We ran GGA-PBEsol on GeTe (R3m) (polar rhombohedral structure, in uniaxial strain normal to (0001), lateral lattice held) and found that its true tensile stress (at 15% tensile strain) is 3.69 GPa, its true tensile stress (at 18% tensile strain) is 3.70 GPa and its true tensile stress (at 21% tensile strain) is 3.60 GPa.
When 4H-SiC:Pb (P63mc, 1.56% of C sites, [Pb] = 7.6×10²⁰ cm⁻³) (charge-neutral periodic doping, hexagonal site bonded to 4 silicon atoms, cell fixed to the undoped r2SCAN lattice, dopant site symmetry 3m, no spin-orbit interaction) is calculated with TASK on r2SCAN geometries (remark: not checked against measurements; another form is close in energy, and other methods may prefer it), the shift on doping of the lowest level into which the valence band edge splits is -0.138 eV, the spectral weight of the lowest level into which the valence band edge splits is 82 %, the shift on doping of the second-lowest level into which the valence band edge splits is 1.224 eV and the spectral weight of the second-lowest level into which the valence band edge splits is 13 %.